Computed values

When CoPtNi$_2$ (100) [I$\bar{4}$m2, No. 119] (5.4 Å film) is calculated with HSE06 (remark: doubtful: the run may have ended in a false, metastable or unconverged electronic or spin state), the net spin moment is 1.16 μB per atom.